Simulation summary

compound & symmetry & system & functional & result \\
\hline
Fe$_{2}$BiTiO$_{6}$ & #146 & +3% biaxial strain in the (0001) plane & PBEsol & unit-cell parameter a 5.428 Å; unit-cell parameter c 13.53 Å; mass density 6.704 g/cm^3; average distance from each atom to its closest neighbor 2.008 Å; minimum first-shell coordination distance d$_{min}$ of Bi 2.302 Å; longest Bi bond length in the first coordination shell 2.460 Å \\
TaNaSO$_{2}$ & #123 & -1% biaxial strain in the (110) plane & LDA & unit-cell parameter a 3.892 Å; unit-cell parameter c 4.864 Å; mass density 6.042 g/cm^3; average distance from each atom to its closest neighbor 2.200 Å; minimum first-shell coordination distance d$_{min}$ of Na 2.729 Å; longest Na bond length in the first coordination shell 2.775 Å \\